Computed values

- iridium (Ir) in Fm-3m, freestanding 0.67 nm thick membrane with (111) surface orientation, made, 3 atomic layers thick, top surface covered by an ordered oxygen overlayer at 7.8 atoms nm⁻², T = 300 K, current ∥ [10-1]: r2SCAN (remark: not checked against measurements; magnetic here, unlike the bulk, perhaps spuriously; functionals differ widely on its moments) ballistic electrical conductance per unit transverse length 13.1 G₀/nm, conductance per unit cross-section in the ballistic limit 1.52 ×10¹⁵ S/m², ballistic conductance per unit area relative to bulk 0.756, fraction of bulk conductivity at the same constant scattering time 0.461, G↑/(G↑ + G↓) in the ballistic limit (↑ = majority spin) 54 %, ballistic conductance normalised by that of the bare film for the same transport direction 0.721
- Rh in Fm-3m, free-standing 1.1 nm thick (111) film, 5 atomic layers, with 8 O atoms/nm² adsorbed in an ordered layer on the top face, 300 K, current along [1-21]: RPBE on rescaled r2SCAN geometries (remark: not checked against measurements; functionals differ widely on its moments) ballistic electrical conductance per unit transverse length 22.2 G₀/nm, conductance per unit cross-section in the ballistic limit 1.55 ×10¹⁵ S/m², ballistic conductance per unit area relative to bulk 0.686, fraction of bulk conductivity at the same constant scattering time 0.497, ballistic conductance normalised by that of the bare film for the same transport direction 0.872
- copper (Cu) in Fm-3m, freestanding 0.72 nm thick membrane with (100) surface orientation, made, 4 ML, T = 300 K, I ∥ [001]: r2SCAN (remark: not checked against measurements) ballistic conductance per unit width for a Fermi level shift of -0.2 eV 9.40 G₀/nm, ballistic conductance per unit width for a Fermi level shift of -0.1 eV 9.75 G₀/nm, ballistic conductance per unit width for a Fermi level shift of +0.1 eV 10.7 G₀/nm, ballistic conductance per unit width for a Fermi level shift of +0.2 eV 11.1 G₀/nm
- ruthenium (Ru) in P63/mmc, freestanding 0.7 nm thick membrane with (10-10) surface orientation, made, atomic layers: 6, termination: Ru on both faces, cut 0.78 Å above the adjacent layer, top-face adsorbate: ordered N, 8.7 at./nm², temperature: 300 K, transport direction: [1-210]: RPBE on rescaled r2SCAN geometries (remark: not checked against measurements; functionals differ widely on its moments) ballistic conductance per unit width for a Fermi level shift of -0.2 eV 9.53 G₀/nm, ballistic conductance per unit width for a Fermi level shift of -0.1 eV 10.6 G₀/nm, ballistic conductance per unit width for a Fermi level shift of +0.1 eV 11.5 G₀/nm, ballistic conductance per unit width for a Fermi level shift of +0.2 eV 12.1 G₀/nm
- MoP in P-6m2, free-standing 0.8 nm thick (0001) film, 5 atomic layers, both faces Mo-terminated, 300 K, current along [11-20]: PBEsol + non-self-consistent spin-orbit coupling on rescaled r2SCAN geometries (remark: not checked against measurements; functionals differ widely on its moments) ballistic electrical conductance per unit transverse length 10.3 G₀/nm, conductance per unit cross-section in the ballistic limit 1.01 ×10¹⁵ S/m², ballistic conductance per unit area relative to bulk 1.61, fraction of bulk conductivity at the same constant scattering time 0.831
- Mo in Im-3m, free-standing 1.78 nm thick (110) film, 8 atomic layers, with 7.1 F atoms/nm² adsorbed in an ordered layer on the top face, 300 K, current along [001]: PBEsol on rescaled r2SCAN geometries (remark: not checked against measurements) ballistic electrical conductance per unit transverse length 25.2 G₀/nm, conductance per unit cross-section in the ballistic limit 1.10 ×10¹⁵ S/m², ballistic conductance per unit area relative to bulk 0.841, fraction of bulk conductivity at the same constant scattering time 0.661, ballistic conductance normalised by that of the bare film for the same transport direction 0.783
- cobalt aluminide (CoAl) in Pm-3m, freestanding 0.2 nm thick membrane with (110) surface orientation, made, 1 monolayer, 300 K, transport along [1-10]: RPBE on rescaled PBEsol geometries (remark: not checked against measurements) ballistic electrical conductance per unit transverse length 4.48 G₀/nm, conductance per unit cross-section in the ballistic limit 1.71 ×10¹⁵ S/m², ballistic conductance per unit area relative to bulk 4.09, fraction of bulk conductivity at the same constant scattering time 6.78, G↑/(G↑ + G↓) in the ballistic limit (↑ = majority spin) 54 %